Computed values

Calculations on the (001) surface of Sr2Sn (Pnma) (20.0 Å film) with hybrid DFT (HSE06) yield a calculated Eg (direct) of 0.405 eV.
With MS1, we obtain for the (100) face of Mg2Ir3Zn6 (C2/m, no. 12) (8.6 Å film) a WF of 3.99 eV.
With HSE06+D3(BJ), we obtain for Pd5SnSe2 (I4/mmm, no. 139) a calculated bandgap of 0.00 eV.
With DFT (PBEsol), we obtain for substitutional titanium on the zirconium site (TiZr) in Zr6C2N (P-31m, no. 162) (1 in 18) a density of states within about 0.4 eV of the Fermi energy of 0.808 states/eV per atom.
With hybrid DFT (HSE06), we obtain for a neutral Si vacancy in Ge15Si (Cm) (64-atom cell, Ge-rich) (remark: doubtful: it includes the strain energy of another functional's geometry) an energy of formation of 3.47 eV.
With DFT (LDA), we obtain for a neutral interstitial oxygen atom (O_i) in In4BSb5 (Cm, no. 8) (30-atom cell, from the pure elements) (remark: doubtful: it includes the strain energy of another functional's geometry) an energy of formation of -3.41 eV.
Calculations on a sheet of TiGeTe6 (C2/m) (1 layer) with PBEsol+DMFT yield a calculated bandgap of 0.34 eV.
Calculations on the (010) face of SrI2 (Pbca, no. 61) (15.2 Å film) with DFT (r2SCAN) yield an EA of 2.54 eV.